DFT results

r2SCAN+rVV10 run on α-cristobalite SiO2(101) with 4.9 single silanols per nm², band of the O-H stretch of OH bonded to Si (one mode per cell) at the reacting site before the step O-SiMe3* + GaMe3 → O-GaMe2* + SiMe4 (earlier: SiMe3(NMe2) binds at O-H and loses NMe2 as HNMe2), 1.6 nm² cell (remark: not checked against measurements) finished: infrared intensity per cell for polarization perpendicular to the surface = 31 km/mol